{"formula": "BaMgAu2Al2", "sg": "P-3m1", "xc": "PBEsol", "DOS within ~0.4 eV of E_F [states/eV per atom]": 0.454}
{"formula": "HfTiPt2Se6Te2", "sg": "#1", "xc": "r²SCAN", "remark": "doubtful: the average over energy may be far from the value at the Fermi level itself, and can even change the other way", "DOS within ~0.4 eV of E_F [states/eV per atom]": 0.230}
{"formula": "Hf4S4SeTe3", "sg": "#156", "case": "O replacing S (site 2 of 4), 1 out of 12", "xc": "mBEEF", "DOS within ~0.4 eV of E_F [states/eV per atom]": 0.225}
{"formula": "VNi7", "sg": "#225", "xc": "r²SCAN", "remark": "doubtful", "DOS within ~0.4 eV of E_F [states/eV per atom]": 1.075, "spin polarization ratio near the Fermi energy [%]": -62.16, "largest local spin magnetic moment μ_spin [μ_B]": 0.970}
{"formula": "TaFe4Zn", "sg": "#216", "case": "Zr replacing Ta, 1 out of 4", "xc": "r²SCAN", "DOS within ~0.4 eV of E_F [states/eV per atom]": 0.703, "spin polarization ratio near the Fermi energy [%]": -21.62, "M_tot per cell [μ_B]": 28.71, "largest local spin magnetic moment μ_spin [μ_B]": 2.236}
{"formula": "Ba2PtSi", "sg": "#38", "case": "Al replacing Si, 1 out of 8", "xc": "HSE06", "DOS within ~0.4 eV of E_F [states/eV per atom]": 0.472}
{"formula": "SrAg2Al5", "sg": "Immm", "case": "Au substituting for Ag, 1 in 8", "xc": "PBEsol", "DOS within ~0.4 eV of E_F [states/eV per atom]": 0.296}
{"formula": "Ag4Al3", "sg": "#146", "case": "neutral vacant Ag site (site 1 of 2), 28-atom supercell", "xc": "r²SCAN+SOC", "DOS within ~0.4 eV of E_F [states/eV per atom]": 0.293}
{"formula": "TiAl2", "sg": "I41/amd", "case": "Sb substituting for Ti, 1 in 8", "xc": "MS-PBEl", "DOS within ~0.4 eV of E_F [states/eV per atom]": 0.498}
{"formula": "CaLa2Ag3Au3", "sg": "#189", "xc": "MS-B86bl", "DOS within ~0.4 eV of E_F [states/eV per atom]": 0.611}
{"formula": "hcp Al", "sg": "#194", "case": "Hg substitutional, 1 out of 48", "xc": "HSE06", "DOS within ~0.4 eV of E_F [states/eV per atom]": 0.387}
{"formula": "CoPtNi3Al3", "sg": "#6", "case": "neutral C interstitial defect, 24-atom supercell", "xc": "HSE06", "DOS within ~0.4 eV of E_F [states/eV per atom]": 0.297}
{"formula": "Ti3CrRu4", "sg": "#123", "xc": "r²SCAN", "DOS within ~0.4 eV of E_F [states/eV per atom]": 0.523, "spin polarization ratio near the Fermi energy [%]": 61.21, "largest local spin magnetic moment μ_spin [μ_B]": 2.599}
{"formula": "damiaoite (PtIn2)", "xc": "N12", "DOS within ~0.4 eV of E_F [states/eV per atom]": 0.356}
{"formula": "TiMoS4", "sg": "#187", "xc": "optB86b-vdW", "remark": "doubtful: the average over energy may be far from the value at the Fermi level itself, and can even change the other way", "DOS within ~0.4 eV of E_F [states/eV per atom]": 0.286}
{"formula": "Hf2Zr2GaSi", "sg": "#5", "xc": "r²SCAN", "DOS within ~0.4 eV of E_F [states/eV per atom]": 0.736, "polycrystalline shear modulus in the Voigt-Reuss-Hill approximation [GPa]": 81.85, "polycrystalline Young's modulus (Hill) [GPa]": 202.2, "ΔE_mix vs. I422 Zr4GaSi and I422 Hf4GaSi [meV per atom]": 5.019, "ν_VRH": 0.235, "speed of sound (longitudinal, polycrystalline) [km/s]": 5.113}
{"formula": "Ba2Pd6BAs", "sg": "R-3m", "case": "P substituting for B, 1 in 4", "xc": "HISS", "DOS within ~0.4 eV of E_F [states/eV per atom]": 0.339}
{"formula": "GdSn3", "sg": "P4/mmm", "xc": "PBEsol+U", "DOS within ~0.4 eV of E_F [states/eV per atom]": 0.498, "largest local spin magnetic moment μ_spin [μ_B]": 6.948}
{"formula": "HfRe3S4Te4", "sg": "#160", "case": "neutral Hf interstitial, 24-atom supercell", "xc": "optB88-vdW", "DOS within ~0.4 eV of E_F [states/eV per atom]": 0.408}
{"formula": "MoSn2", "sg": "#140", "case": "Al replacing Sn, 1 out of 16", "xc": "LDA", "DOS within ~0.4 eV of E_F [states/eV per atom]": 0.469}
{"formula": "delta3-MoN", "case": "La replacing Mo (site 1 of 2), 1 out of 16", "xc": "HSE06", "DOS within ~0.4 eV of E_F [states/eV per atom]": 0.301}
{"formula": "BaLa2Zn3", "sg": "#123", "case": "neutral Zn on the La site, 24-atom supercell", "xc": "BEEF-vdW", "DOS within ~0.4 eV of E_F [states/eV per atom]": 0.969}
{"formula": "HfZr2Cu", "sg": "#123", "xc": "SG4", "DOS within ~0.4 eV of E_F [states/eV per atom]": 0.921}
{"formula": "Y2Pd12BiSb", "sg": "#139", "xc": "PBEsol", "DOS within ~0.4 eV of E_F [states/eV per atom]": 0.420, "ΔE_mix vs. P4/mmm YPd6Sb and P4/mmm YPd6Bi [meV per atom]": 0.155}